* SiF4/Si0.5Ge0.5(100)-p(2×2), bare surface, buckled dimers, adsorbed as the whole molecule, 0.82 per square nanometre: ωB97M-V//r2SCAN+rVV10 (remark: the same calculation in r2SCAN+rVV10 missed its lab check; one random arrangement of the alloy; at best metastable, as a reacted form is lower in r2SCAN+rVV10) adsorption energy (negative if bound) -0.36 eV
* Al(CH3CH(CH2)CH3)Br2 adspecies on the (111) surface of Al/Sc-terminated Al3Sc: optB88-vdW//rev-vdW-DF2 (remark: the same calculation in rev-vdW-DF2 missed its lab check) adsorption energy (negative if bound) -2.19 eV, formation energy (against Al(s), HBr(g), CH4(g) and H2(g)) -2.04 eV
* CO adsorbed on Si-terminated CoSi2(111) precovered with 2.7 Co per nm², cell cross-section 1.12 nm^2: RPBE//rev-vdW-DF2 (remark: the same calculation in rev-vdW-DF2 missed its lab check on clean surfaces; the program warned about an electronic state) adsorption energy (negative if bound) -1.72 eV, change in adsorption energy from the clean surface (positive if weaker) -0.56 eV
* NO/β-Ga2O3(010) (clean surface), adsorbed as the whole molecule, 0.73 per square nanometre: r2SCAN+rVV10 (remark: not checked against measurements; the surface is metastable, as it has a lower form; a bond of the surface opens) adsorption energy (negative if bound) -0.92 eV
* GaCl3 on pristine hexagonal wurtzite ZnO(10-10), adsorbed as the whole molecule, 0.75 per square nanometre: RPBE-D3//r2SCAN+rVV10 (remark: not checked against measurements; counts from the monomer, though the vapour can be largely dimers) adsorption energy (negative if bound) -2.72 eV
* trimethyl(pyrrolidino)silane adsorbed on amorphous SiO2 with 2.1 OSiMe3 and 2.1 OH per nm², adsorbed as the whole molecule, 0.69 per square nanometre: r2SCAN+rVV10 (remark: not checked against measurements; one small patch, and a learned potential made the glass; the surface is metastable, as it has a lower form) adsorption energy (negative if bound) -0.69 eV
* octafluorocyclobutane adsorbed on Ru(0001), with a quarter layer of O in hcp hollows (2×2), adsorbed as the whole molecule, 0.99 per square nanometre: rev-vdW-DF2 (remark: not checked against measurements) adsorption energy (negative if bound) -0.33 eV
* atomic H adsorbed on 4H-SiC(0001), with one OH on each top Si atom, coverage of 1.02 × 10¹⁴ cm⁻²: r2SCAN+rVV10 (remark: not checked against measurements; an idealized termination) adsorption energy (negative if bound) -0.06 eV, adsorption energy (against half a free H2 molecule) 2.27 eV
* SiClF3 on the Si-terminated (021) facet of TiSi2 in the C49 structure (axis convention a < c < b): rev-vdW-DF2 (remark: this method missed its lab check) adsorption energy (negative if bound) -0.24 eV, formation energy (against HF(g), SiH4(g), HCl(g) and H2(g)) -4.88 eV
* ZrCl4 adsorbed on bare β-Si3N4(0001), coverage 0.67 per nm², intact: RPBE-D3//r2SCAN+rVV10 (remark: not checked against measurements; the surface is metastable, as it has a lower form) adsorption energy (negative if bound) -4.89 eV
* SiH3N(C(CH3)(NCH3))(CH3) at the Co/Si-terminated CoSi(100) surface: optB88-vdW//rev-vdW-DF2 (remark: the same calculation in rev-vdW-DF2 missed its lab check; some starts fell apart, so it may be short-lived) adsorption energy (negative if bound) -2.65 eV, formation energy (against CH4(g), NH3(g), SiH4(g) and H2(g)) 1.53 eV
* atomic N adsorbed on Si(100)-(2×1), with one NH2 and one H on each dimer, and every NH2 on the same side of the row, coverage 0.85 per nm²: HSE06-D3//r2SCAN+rVV10 (remark: not checked against measurements; the gap nearly closes, so it's sensitive to the cell and method; a bond of the surface opens) adsorption energy (negative if bound) -4.80 eV, adsorption energy (against half a free N2 molecule) 0.10 eV
* AlH(CH3)2 adsorbed at the Al-terminated γ-TiAl(110) surface: RPBE//rev-vdW-DF2 (remark: the same calculation in rev-vdW-DF2 missed its lab check) adsorption energy (negative if bound) -0.85 eV, formation energy (against Al(s), CH4(g) and H2(g)) 0.97 eV
* MnCp2 adsorbed on bare Cu(111), adsorbed as the whole molecule, 1.14 per square nanometre: r2SCAN+rVV10 (remark: this method missed its lab check) adsorption energy (negative if bound) -0.82 eV
* BF3 adsorbed on hydroxylated α-Al2O3(0001) with 15.3 × 10¹⁴ bridging OH per cm², adsorbed as the whole molecule, 0.73 per square nanometre: RPBE-D3//r2SCAN+rVV10 (remark: not checked against measurements) adsorption energy (negative if bound) -1.27 eV
* RuO4/hydroxylated bixbyite Y2O3(111), bridging OH density 3.1 nm⁻², adsorbed as the whole molecule, 0.52 per square nanometre: RPBE-D3//r2SCAN+rVV10 (remark: not checked against measurements; the gap nearly closes, so it's sensitive to the cell and method) adsorption energy (negative if bound) -0.99 eV